Simulation summary

V_Si plus added H close to the interface between Si3N4 and Si(001), located in Si, interface 1 at a distance of 3.8 Å by hybrid DFT (HSE06) (remark: one site in one model; shallow levels aren't counted; the passivant doesn't stay bonded at the defect; includes a wider rearrangement of the stack; a broken-symmetry spin state) → stable charge with the Fermi level at the VBM of Si 1 e, stable charge with the Fermi level at the CBM of Si -2 e
O-vacancy–F complex near the interface of HfO2 on SiO2 on Si(001), d = 0.1 Å from interface 1 (upper Si(001)/a-SiO2 interface) into amorphous SiO2 by HISS (remark: one site in one model; shallow levels aren't counted) → stable charge with the Fermi level at the VBM of Si 1 e, stable charge with the Fermi level at the CBM of Si -1 e
Si dangling bond (backed by two O and one Si) with added O near the interface of SiO2 on Si(001) (model 2), z = 0.9 Å into amorphous SiO2, with z = 0 at interface 1 by hybrid DFT (HSE06) (remark: one site in one model; shallow levels aren't counted; a lower structure may be missing; the passivant also bonds to other atoms) → stable charge with the Fermi level at the VBM of Si 1 e, stable charge with the Fermi level at the CBM of Si -1 e